Ba3LaS4 (space group P2/c) by r²SCAN+rVV10 => ρ 4.65 g/cm3, decomposition energy (negative if stable) 30 meV atom⁻¹, energy of cohesion 5.32 eV/atom, D(E$_F$) 0.30 per eV per atom
ZrK$_4$Se$_4$ (space group P4$_2$/nmc) by r²SCAN+rVV10 => ρ 3.03 g/cm3, decomposition energy (negative if stable) 6 meV atom⁻¹, energy of cohesion 3.78 eV/atom
Ba8Bi5Te (space group I-4) by r²SCAN+rVV10 => ρ 6.39 g/cm3, decomposition energy (negative if stable) 11 meV atom⁻¹, energy of cohesion 3.69 eV/atom, D(E$_F$) 0.67 per eV per atom
Cu2In2Te3S (space group C2) by r²SCAN+rVV10 => ρ 5.86 g/cm3, decomposition energy (negative if stable) 20 meV atom⁻¹, energy of cohesion 3.41 eV/atom